DFT results

According to HSE12s, BaCu₃Si in R3m has a V/N of 20 Å³ per atom.

At the vdW-DF3-opt1 level, Cu₂HgSnSe₃Te in Cm shows a V/N of 26 Å³ per atom.

According to GGA-PBEsol, ordered LiGa₀.₅Al₀.₅SeS in C2 (keeping the Li₂InAlSe₂S₂ lattice) has a lowest optical phonon frequency at Γ (imaginary shown as negative) of 93.82 cm^-1.

At the r2SCAN+D3(BJ)-ATM level, Sc₂ZnO₄ in R3m shows an electron effective mass m* of 0.80 m₀.

At the GGA-PBEsol level, ordered Sc₀.₄In₀.₂Ga₀.₄N in C2/m shows a static ε_r of 73.

At the r2SCAN meta-GGA level, MgCoGa in I4mm shows a compression modulus of 85 GPa.

According to PBEsol+DMFT, Pt2NiAl3 in R3m (-0.5% biaxial strain in the (11-20) plane) has a largest long-lived d-shell local moment in the paramagnetic state of 0.144 μB, a largest instantaneous d-shell magnetic moment of 1.032 μB and a quasiparticle mass enhancement of 1.296.

At the GGA-PBEsol level, Ca₄Zr₃O₁₀ in I4/mmm shows a computed lowest direct bandgap of 3.381 eV.

According to r2SCAN meta-GGA, Rb₂AgRhH₆ in P3̄m1 (-3% (0001) biaxial strain) has a V/N of 15 Å³ per atom.

At the GGA-PBEsol level, SiGe in P4322 (+1.2% uniaxial strain along [001]) shows an E_strained − E_unstrained of 1.038 meV atom⁻¹ and a uniaxial stress (tension positive) of 1.319 GPa.

At the GGA-PBEsol level, Mg₃BeSTe₃ in R3m shows a static ε_r of 9.

According to SCAN, SrNiGa₃ in I4mm has a formation enthalpy of -0.5 eV per atom.

According to HSE06 hybrid DFT, magnesium metasilicate (MgSiO₃) in R32 (at a pressure of 4 GPa) has a computed lowest direct bandgap of 7.607 eV. Experiment gives MgSiO3 (enstatite, Pbca) at ambient pressure a band gap of 8.8 eV (300 K, normal-incidence specular reflectance).

According to DFT-LDA, BaCaCuAl in R3m has an electronic DOS in a window of about ±0.2 eV centered on the Fermi energy of 0.885 states/eV per atom and an avg. Fermi velocity v_F of 2.964 10⁵ m/s.

At the r2SCAN meta-GGA level, BaAs in P6̄2m shows a lowest optical phonon frequency at Γ (imaginary shown as negative) of 67.81 cm^-1, a mean κ_lat (T = 300 K) of 2.155 W/mK, a κ_L (⊥ c, 300 K) of 2.222 W/mK, a κ_L along the c axis at 300 K of 2.021 W/mK and an average lattice thermal conductivity of the isotopically pure crystal at 300 K of 2.160 W/mK.

At the r2SCAN meta-GGA level, Ba₂CrNbS₄O₂ in I4/mmm (remark: not the ground state) shows a maximum zone-centre phonon frequency ω_max of the modelled cell of 687.4 cm^-1 and a highest spin magnetic moment among all atomic sites of 2.570 μB.

At the r2SCAN+SOC level, Cd₃HgZn₂Te₃Se₃ in Cm shows a Cd₃HgZn₂Te₆–Cd₃HgZn₂Se₆ mixing energy (Cm endmembers as reference) of 12.54 meV atom⁻¹.

According to HSE06 hybrid DFT, KCuAl₂Se₄ in I4̄ has a V/N of 26 Å³ per atom.

According to r2SCAN meta-GGA, Zr₂Pd₃Ag in P4mm has a V/N of 18 Å³ per atom.

At the DFT-LDA level, Ca₃Al in Pm3̄m shows an avg. Fermi velocity v_F of 2.171 10⁵ m/s, an isotropic shear modulus μ (Hill approximation) of 10.05 GPa, a Young's modulus E in the Hill approximation of 26.87 GPa and a Poisson's ratio (Hill) of 0.336.

At the r2SCAN meta-GGA level, ZnCdGa4O8 in C2/m (+2.4% shear strain between [001] and [010]) shows a static ε_r of 13.

At the rev-vdW-DF2 level, In₃AuBi₄ in I4̄2m (keeping the In₃AuSb₄ lattice) shows an electronic DOS in a window of about ±0.2 eV centered on the Fermi energy of 0.466 states/eV per atom.

According to TPSS, WPt₂Ni in I4/mmm (keeping the TaPt₂Ni lattice) has an electronic DOS in a window of about ±0.2 eV centered on the Fermi energy of 0.736 states/eV per atom, an avg. Fermi velocity v_F of 3.267 10⁵ m/s and a highest spin magnetic moment among all atomic sites of 0.000 μB.

At the HSE06 hybrid DFT level, PbCdSSe in R3m shows a computed bandgap of 1.2 eV.

At the HSE06 hybrid DFT level, Ga4PNSb2 in Amm2 (remark: without LO-TO splitting) shows a highest optical phonon frequency at Γ of 484 cm^-1.

At the PET-MAD-S 1.6 (machine-learned potential) level, HfZrCN in Pmn2₁ (remark: without LO-TO splitting) shows a highest optical phonon frequency at Γ of 601 cm^-1.

According to HSE06 hybrid DFT, BeZn₃Te₄ in I4̄2m ((001) in-plane biaxial strain of +2%, no out-of-plane cell relaxation) has a computed bandgap of 2.5 eV.

At the PET-MAD-S 1.6 (machine-learned potential) level, Cs3RbAu2AsP in Pm shows a compression modulus of 18 GPa.

At the GGA-PBEsol level, cadmium carbodiimide (CdCN₂) in R3̄m (uniaxially strained by +0.75% along [112̄0]) (remark: without LO-TO splitting) shows a highest optical phonon frequency at Γ of 2015 cm^-1.

At the MACE-MPA-0 (machine-learned potential) level, NaFeSe₂ in I4̄m2 (remark: not the ground state; without LO-TO splitting) shows a highest optical phonon frequency at Γ of 206 cm^-1.

At the GGA-PBEsol level, IrCo7 in Fm-3m (on the lattice of IrRh7) (remark: without LO-TO splitting) shows a highest optical phonon frequency at Γ of 113 cm^-1.

At the HISS level, ZrAgAl₂ in P4/mmm shows an electronic DOS in a window of about ±0.2 eV centered on the Fermi energy of 0.278 states/eV per atom and an avg. Fermi velocity v_F of 7.654 10⁵ m/s.